Computed values

Mg3Sc9O2 [P-3m1], Zn substituting for Mg (site 1 of 2), 1 in 6 by r²SCAN -> unit-cell parameter a 6.358 angstrom, c 7.803 angstrom, average distance from the dopant site to its 12 nearest neighbors 3.144 angstrom, relative change in volume per atom -1.692 %